When polar orthorhombic (Pca21) Hf₀.₅Zr₀.₅O₂ with Sc on 6.25% of the cation sites and H on 3.12% of the anion sites (no applied stress, Hf₁₅Zr₁₅Sc₂O₆₂H₂ quasirandom supercell (one configuration), homogeneous reversal via polar-spacer layer interchange) is calculated with DFT-r2SCAN (remark: not checked against measurements), the ΔE between final and initial polarization states, E_final − E_initial, with dopants kept on their original sites is 19.7 meV per formula unit and the c-axis spontaneous polarization, half the polarization change on switching is 50.3 μC cm⁻².
When gaseous NbHEt4 (name: tetraethylhydridoniobium) is calculated with ωB97M-V//ωB97X-D3(BJ), the cation relaxation energy (E_rearranged − E_neutral geometry) is -2.84 eV and the change in anion energy upon geometry optimization from the neutral structure is -0.71 eV.
When the reaction Ta(Cp)* → Ta* + (Cp)* on Si-terminated TaSi2(10-12) precovered with 15.7 Si per nm² (in-plane cell area 1.53 nm²) is calculated with harmonic transition-state theory on RPBE//rev-vdW-DF2 (remark: the surface itself rearranges; the layer rearranges into a lower form than its reference; an adsorbed state may be short-lived; the layer has a lower arrangement that the search missed; the layer is metastable; DFT didn't follow the whole path), the log10 of the reverse rate constant in s⁻¹ at 300 °C, per site at unit coverages is -2.3.
We ran r2SCAN+rVV10 on the reaction GeH4(g) → GeH3* + H* (dissociative adsorption; GeH3 goes to the C atom and H to the Si atom) at two bonded surface atoms (bare Si and bare C) on otherwise H-covered 4H-SiC(11-20) (1.07 nm² cell) (remark: charges from the smooth valence density) and found that its TS Bader charge summed over the atoms from the gas is -0.09 e and its Q_Bader (gas-derived atoms, adsorbed products) is -0.30 e.
When Ar hopping between interstitial positions in Al₃Ru₂ [I4/mmm] (highest saddle point for diffusion in the (001) plane, Ar coordinated by 2 Ru and 3 Al) is calculated with DFT-r2SCAN, the lower vibrational energy ħω of Ar perpendicular to the migration path (host atoms fixed) is 34 meV and the ħω of Ar (stiffer of two modes perpendicular to the path, fixed host) is 58 meV.
We ran HSE06 on r2SCAN+rVV10 geometries on anatase TiO2 with 1 Sc for Ti and 1 Cl for O in 16 formula units (lowest arrangement found, stress-free, space group Pm) (remark: not checked against measurements) and found that its calculated E_g is 3.75 eV.
When La_i in amorphous Zr₂Al₂O₇ (q = +3, mean over supercells) is calculated with DFT-r2SCAN (remark: a learned potential made the glass), the Bader charge of lanthanum (La) at the saddle point of the diffusion hop is 2.13 e, the net spin moment at the migration saddle point is 0.0 μ_B, the first-neighbor distance of La at the saddle point for migration is 2.27 Å and the distortion energy of the amorphous matrix at the saddle point for migration is 9.43 eV.
When the metal atom (of those within 4 Å) whose 1s level changes most at an O vacancy (charge +2) in amorphous Ga-Zn oxide (Ga:Zn = 1:2) is calculated with DFT-r2SCAN (remark: such values missed their lab check; a learned potential made the glass; most sites include a lasting rearrangement of the glass), the mean absolute ⁶⁷Zn quadrupolar coupling constant C_Q over 25 sites where that atom is Zn is 40.2 MHz, the ⁶⁷Zn C_Q magnitude (min of 25 Zn sites) is 8.2 MHz, the maximum magnitude of the ⁶⁷Zn quadrupolar coupling constant C_Q over 25 sites where that atom is Zn is 58.4 MHz, the site-to-site variation in the absolute ⁶⁷Zn quadrupole coupling constant C_Q (1σ, 25 zinc sites) is 15.1 MHz, the ⁶⁷Zn NQCC magnitude abs(C_Q), averaged over the 14 sites where it is bonded to 3 O is 50.8 MHz and the ⁶⁷Zn NQCC magnitude abs(C_Q), averaged over the 11 sites where it is bonded to 4 O is 26.6 MHz.